First-principles data

Calculations on Th2N2Te (space group I4/mmm) with r2SCAN yield a net magnetic moment of 0.00 μB/atom. With r2SCAN+U, we obtain for CsBaCoF6 (space group F-43m) a net magnetic moment of 0.00 μB/atom. With optB86b-vdW, we obtain for S (space group P3_221) a net magnetic moment of 0.00 μB/atom. With r2SCAN, we obtain for AlPt2Ba (space group Pnma) a net magnetic moment of 0.00 μB/atom.